Computed values

Q: What does HSE06 give for SrBiO2Cl (Cmcm)?
A: The volume is 20.2 Å³/atom.

Task: estimate the r2SCAN result for KAlO2 (I-42d).
Answer: mass density 2.83 g/cm^3